Relaxed structures from a DFT study of Mo at the Σ9 (221)[1-10] symmetric tilt grain boundary in fcc Ir

They can include metastable forms and reference structures, such as a clean host or a free molecule. Learned potentials proposed many of the starting structures, and made any amorphous part.

A bicrystal and its third vector (Ir151Mo), relaxed in r2SCAN:
152
Lattice="5.4376 8.1564 0.003 -5.4376 8.1564 0.003 0 0.0092 24.9601" pbc="T T T"
Ir -3.398 6.166 0.544
Ir -0.68 6.166 0.544
Ir 2.04 6.168 0.547
Ir -0.681 14.324 0.547
Ir -2.039 8.349 1.172
Ir -4.76 8.351 1.169
Ir 0.681 8.351 1.166
Ir 3.398 8.352 1.165
Ir -0.68 2.529 1.717
Ir -3.398 10.687 1.721
Ir -0.681 10.687 1.718
Ir 2.039 10.686 1.72
Ir 0.681 4.75 2.399
Ir -2.039 4.75 2.403
Ir -2.039 12.908 2.408
Ir 0.678 12.906 2.399
Ir -3.403 7.014 3.054
Ir -0.676 7.014 3.054
Ir 2.04 7.018 3.056
Ir -0.681 15.174 3.056
Ir 0.681 1.139 3.677
Ir -2.039 9.293 3.661
Ir 0.678 9.295 3.677
Ir 3.398 9.295 3.675
Ir -0.678 3.395 4.308
Ir 2.04 3.395 4.311
Ir -0.681 11.551 4.311
Ir 2.037 11.551 4.311
Ir -2.039 5.662 4.976
Ir 0.671 5.669 4.955
Ir 3.398 5.655 4.977
Ir 0.688 13.825 4.956
Ir -3.396 7.949 5.603
Ir -0.683 7.949 5.603
Ir 2.036 7.947 5.607
Ir 4.761 7.947 5.604
Ir 0.683 2.037 6.242
Ir -2.039 10.202 6.246
Ir 0.676 10.194 6.242
Ir 3.398 10.192 6.245
Ir -0.677 4.278 6.876
Ir 2.049 4.273 6.889
Ir -0.69 12.429 6.889
Ir 2.036 12.434 6.879
Ir 0.69 6.547 7.497
Ir -2.039 6.57 7.502
Ir 3.398 6.573 7.501
Ir 0.669 14.703 7.497
Ir 2.032 8.839 8.172
Ir 4.764 8.839 8.172
Ir -3.382 8.857 8.175
Ir -0.696 8.857 8.172
Ir 0.698 2.938 8.803
Ir 0.661 11.095 8.803
Ir 3.398 11.094 8.81
Mo -2.039 11.082 8.867
Ir -3.404 5.217 9.417
Ir -0.674 5.217 9.417
Ir 2.048 5.21 9.416
Ir -0.689 13.366 9.416
Ir -4.752 7.494 10.069
Ir -2.039 7.477 10.069
Ir 0.673 7.494 10.072
Ir 3.398 7.484 10.063
Ir -0.683 1.542 10.764
Ir -3.393 9.689 10.76
Ir -0.685 9.689 10.757
Ir 2.042 9.699 10.767
Ir -2.039 3.887 11.301
Ir 0.685 3.893 11.316
Ir -2.039 12.036 11.319
Ir 0.674 12.049 11.316
Ir -3.401 6.072 11.927
Ir -0.677 6.072 11.927
Ir 2.04 6.079 11.932
Ir -0.681 14.235 11.932
Ir 0.679 2.011 13.03
Ir -2.039 10.151 13.031
Ir 0.68 10.167 13.03
Ir 3.398 10.164 13.03
Ir -3.4 7.975 13.643
Ir -0.678 7.975 13.643
Ir 2.04 7.98 13.644
Ir 4.757 7.98 13.641
Ir -2.039 5.645 14.198
Ir 0.681 5.641 14.199
Ir 3.398 5.65 14.201
Ir 0.678 13.798 14.199
Ir -0.679 3.424 14.885
Ir 2.042 3.422 14.884
Ir -0.682 11.578 14.884
Ir 2.039 11.581 14.888
Ir 0.68 1.156 15.537
Ir -2.039 9.311 15.538
Ir 0.68 9.313 15.537
Ir 3.398 9.315 15.538
Ir -3.399 7.035 16.153
Ir -0.68 7.035 16.153
Ir 2.038 7.038 16.155
Ir -0.678 15.194 16.155
Ir -2.039 4.78 16.784
Ir 0.681 4.78 16.79
Ir -2.039 12.94 16.788
Ir 0.678 12.937 16.79
Ir -0.68 2.512 17.452
Ir -3.398 10.669 17.457
Ir -0.68 10.669 17.454
Ir 2.039 10.668 17.455
Ir -4.758 8.38 18.088
Ir -2.039 8.379 18.085
Ir 0.679 8.38 18.085
Ir 3.398 8.38 18.085
Ir -3.399 6.136 18.717
Ir -0.68 6.136 18.717
Ir 2.039 6.136 18.72
Ir -0.679 14.293 18.72
Ir -2.039 3.893 19.353
Ir 0.68 3.892 19.356
Ir -2.039 12.048 19.356
Ir 0.679 12.049 19.355
Ir -0.68 1.603 19.981
Ir -3.399 9.76 19.987
Ir -0.68 9.76 19.984
Ir 2.039 9.76 19.984
Ir -4.758 7.492 20.649
Ir -2.039 7.492 20.647
Ir 3.398 7.492 20.648
Ir 0.68 7.492 20.652
Ir -3.399 5.236 21.283
Ir -0.679 5.236 21.283
Ir 2.039 5.236 21.286
Ir -0.68 13.392 21.286
Ir 0.679 2.958 21.901
Ir -2.039 11.115 21.902
Ir 0.68 11.114 21.901
Ir 3.398 11.115 21.902
Ir -3.397 8.85 22.557
Ir -0.681 8.85 22.554
Ir 2.04 8.85 22.554
Ir 4.757 8.85 22.554
Ir -2.039 6.63 23.239
Ir 0.68 6.629 23.24
Ir 3.398 6.63 23.237
Ir 0.679 14.786 23.24
Ir -0.679 4.293 23.789
Ir 2.038 4.293 23.791
Ir -0.679 12.45 23.791
Ir 2.038 12.449 23.792
Ir 0.679 2.11 24.412
Ir -2.039 10.267 24.411
Ir 0.68 10.266 24.412
Ir 3.398 10.267 24.412

A bicrystal and its third vector (Ir75Mo), relaxed in r2SCAN:
76
Lattice="5.4376 0 0 2.7188 8.1564 0.0046 -0.0001 0.0141 24.9673" pbc="T T T"
Ir 4.758 6.169 0.546
Ir 7.478 6.169 0.546
Ir 0.681 0.199 1.174
Ir 3.4 0.197 1.17
Ir 2.041 2.531 1.723
Ir 4.758 2.531 1.723
Ir 3.4 4.753 2.399
Ir 6.119 4.753 2.407
Ir 4.759 7.017 3.056
Ir 7.478 7.017 3.056
Ir 0.681 1.135 3.666
Ir 3.4 1.144 3.686
Ir 2.041 3.395 4.313
Ir 4.759 3.395 4.313
Ir 6.119 5.649 4.979
Ir 3.4 5.68 4.951
Ir 4.761 7.943 5.61
Ir 7.476 7.943 5.61
Ir 0.681 2.033 6.247
Ir 3.4 2.043 6.247
Ir 2.034 4.267 6.896
Ir 4.765 4.267 6.896
Ir 6.119 6.526 7.497
Ir 3.4 6.565 7.505
Ir 2.033 0.699 8.177
Ir 4.766 0.699 8.177
Ir 3.4 2.934 8.81
Mo 6.118 2.921 8.868
Ir 2.04 5.206 9.42
Ir 4.76 5.205 9.42
Ir 3.4 7.504 10.09
Ir 6.118 7.472 10.054
Ir 2.035 1.533 10.763
Ir 4.765 1.533 10.763
Ir 3.4 3.899 11.332
Ir 6.119 3.881 11.318
Ir 2.04 6.081 11.936
Ir 4.759 6.081 11.936
Ir 0.68 2.002 13.036
Ir 3.399 2.019 13.035
Ir 4.761 7.982 13.653
Ir 7.475 7.982 13.653
Ir 3.399 5.649 14.205
Ir 6.118 5.656 14.213
Ir 2.038 3.428 14.893
Ir 4.76 3.428 14.893
Ir 0.68 1.16 15.545
Ir 3.399 1.164 15.542
Ir 4.758 7.043 16.166
Ir 7.478 7.043 16.166
Ir 3.399 4.789 16.795
Ir 6.118 4.789 16.793
Ir 2.04 2.521 17.462
Ir 4.758 2.521 17.462
Ir 0.68 0.234 18.094
Ir 3.399 0.234 18.091
Ir 4.758 6.146 18.727
Ir 7.477 6.146 18.727
Ir 3.399 3.903 19.364
Ir 6.118 3.902 19.363
Ir 2.04 1.615 19.99
Ir 4.758 1.615 19.99
Ir 3.399 7.506 20.661
Ir 6.118 7.505 20.659
Ir 2.039 5.251 21.292
Ir 4.759 5.251 21.291
Ir 3.399 2.974 21.91
Ir 6.118 2.972 21.909
Ir 2.04 0.711 22.562
Ir 4.758 0.711 22.562
Ir 3.399 6.643 23.245
Ir 6.118 6.645 23.248
Ir 2.04 4.308 23.798
Ir 4.759 4.308 23.798
Ir 3.399 2.127 24.422
Ir 6.118 2.125 24.422

A bicrystal and its third vector (Ir37Mo), relaxed in r2SCAN:
38
Lattice="2.7188 0 -0.0001 0 8.1564 0.0081 -0.0005 0.0247 24.9748" pbc="T T T"
Ir 2.039 6.167 0.543
Ir 0.679 0.195 1.172
Ir 2.039 2.528 1.723
Ir 0.679 4.747 2.396
Ir 2.039 7.012 3.052
Ir 0.679 1.136 3.67
Ir 2.039 3.395 4.319
Ir 0.68 5.665 4.95
Ir 2.039 7.936 5.613
Ir 0.679 2.036 6.254
Ir 2.039 4.254 6.912
Ir 0.68 6.523 7.492
Ir 2.039 0.699 8.175
Mo 0.679 2.921 8.87
Ir 2.039 5.206 9.414
Ir 0.68 7.494 10.073
Ir 2.039 1.512 10.776
Ir 0.68 3.896 11.328
Ir 2.039 6.095 11.937
Ir 0.678 2.034 13.044
Ir 2.037 8.006 13.654
Ir 0.679 5.681 14.215
Ir 2.038 3.456 14.898
Ir 0.678 1.186 15.547
Ir 2.038 7.069 16.173
Ir 0.678 4.814 16.8
Ir 2.038 2.546 17.466
Ir 0.678 0.26 18.099
Ir 2.037 6.171 18.732
Ir 0.678 3.927 19.369
Ir 2.037 1.64 19.995
Ir 0.678 7.53 20.666
Ir 2.038 5.277 21.297
Ir 0.678 2.998 21.915
Ir 2.037 0.737 22.569
Ir 0.678 6.669 23.252
Ir 2.038 4.333 23.802
Ir 0.678 2.151 24.427
